1. francium zinc hydride (Fr₂ZnH₄) (space group I4/mmm): r2SCAN calculated density 6.252 g/cm^3, mean nearest-neighbour (NN) spacing 2.193 Å, lattice constant a 4.307 Å, cell length c 14.76 Å, average nearest-neighbor distance at the 6-coordinate Zn site 1.995 Å